| Formula | Space group | System | Theory | Remark | Result |
|---|---|---|---|---|---|
| V2AlC (vanadium aluminum carbide) | P6_3/mmc | vacancy-mediated migration of gold, replacing aluminum, with an aluminum-site vacancy as its partner | RPBE on r2SCAN geometries | not checked against measurements | solute–vacancy binding energy (positive = attractive) 0.00 eV |
| SiH3N(CH3)2 adsorbed on Si-terminated IrSi(011) (axes b < a < c) precovered with 3.8 N(CH3)2 per nm² | - | surface cell area 1.57 nm² | optB88-vdW//rev-vdW-DF2 | the same calculation in rev-vdW-DF2 missed its lab check on clean surfaces; the layer rearranges into a higher form than its reference, and a lower one may exist; it may split as it lands | adsorbate binding energy (negative = attractive) -0.61 eV |
| amorphous In-Zn-O with In:Zn = 1:2 | - | O atom (neighbours Zn at 1.97 Å (which has 4 O), Zn at 2.01 Å (4 O), In at 2.15 Å (6 O), Zn at 2.20 Å (4 O); 3.18 Å from the defect) at an O vacancy (charge 0; the missing O was bonded to 2 In and 2 Zn; nearest metals In at 1.7 Å, Zn at 2.1 Å, Zn at 2.4 Å, In at 2.6 Å and Zn at 3.2 Å) | r2SCAN with half a core hole | such values missed their lab check; a learned potential made the glass; it may ionize in a larger cell | change in oxygen K-edge X-ray absorption onset energy from that of the same atom without the defect -0.05 eV; O K-edge absorption centroid shift relative to the same atom without the defect -0.07 eV |
| bare Si0.5Ge0.5(100), with buckled dimers (p(2×2)) | - | F atom (in F5W; bonded to W; F-W 1.86 Å) of reacted WF6 (split into F5W (on Ge and Si) and F (on Si)), coverage 0.82 per nm² | r2SCAN ΔSCF on r2SCAN+rVV10 geometries | not checked against measurements; one random arrangement of the alloy; other products may be lower; less sure, as electrons probably drifted into a level that the hole pulls down | F 1s binding energy minus that of F bonded to W in gaseous WF6 -3.89 eV; final-state contribution to the F 1s core-level shift relative to F bonded to W in gas-phase WF6 -2.61 eV |
| elementary step CH3Br* → CH3* + Br* on D0₂₃-type ZrAl3(110) with Al termination | - | - | rev-vdW-DF2 | not checked against measurements | reaction energy with each species adsorbed separately -1.99 eV |
| rhombohedral LaAlO3 | R-3c | Ag migration by the interstitial mechanism, path: the lowest for long-range travel, charge +2 | r2SCAN | rough, as the host's stress is far from linear; the supercell may bias an open shell's anisotropy; depends on the cell's size; not checked against measurements | lowest eigenvalue of the saddle-point elastic dipole tensor relative to the orientation-averaged ground state (positive for lattice expansion) 0.6 eV; second-largest eigenvalue of the migration dipole tensor P_sad − ⟨Pgs⟩, ground state averaged over its orientations, positive sign for dilation 5.5 eV; largest principal value of the saddle-point elastic dipole tensor relative to the orientationally averaged ground-state dipole tensor (positive for lattice expansion) 12.0 eV |
| InMe3 adsorbed on fluorinated hexagonal La2O3(0001), with 15.0 F per nm² | - | coverage 0.83 × 10¹⁴ cm⁻², molecular state | RPBE-D3//r2SCAN+rVV10 | not checked against measurements; one of several forms of this termination; the surface is metastable, as it has a lower form | electronic adsorption energy ΔE_ads, exothermic negative -0.68 eV |
| amorphous Ga2O3 | - | Ga atom (neighbours O at 1.81, 1.84 and 1.87 Å; H at 1.60 Å; nearest metal Ga at 3.04 Å; 1.6 Å from the defect) at an O vacancy holding two H (charge +2; as one H on metal and a hydroxyl; the missing O was bonded to 3 Ga; nearest metals Ga at 1.8 Å, Ga at 1.9 Å, Ga at 2.3 Å, Ga at 3.0 Å and Ga at 3.7 Å) | r2SCAN | such values missed their lab check; a learned potential made the glass | quadrupole interaction constant C_Q of the ⁷¹Ga nucleus -14.4 MHz; electric-field-gradient (EFG) asymmetry η 0.34 |